First-principles data

hexagonal indium gallium selenide (InGaSe2) (P-6m2), lead-on-gallium substitution (next to 1 In and 3 Se), 1 out of 12
functional: SevenNet-l3i5+D3(BJ) (machine-learned potential)
substitutional energy: 0.59 eV

tetragonal scandium palladium arsenide (ScPd4As2) (P4_2/mnm), silicon-on-arsenic substitution, 1 out of 8
functional: r2SCAN-L
remark: doubtful: it includes the strain energy of another functional's geometry
substitutional energy: -0.53 eV

orthorhombic lanthanum niobium oxide (La3NbO7) (Cmcm), bismuth-on-niobium substitution, 1 out of 4
functional: DFT-PBEsol
substitutional energy: 6.81 eV

monoclinic intermetallic Sc2PdZn5 (P2_1/m), hafnium-on-scandium substitution (10-fold site), 1 out of 8
functional: PET-OMAD-S (machine-learned potential)
substitutional energy: 0.49 eV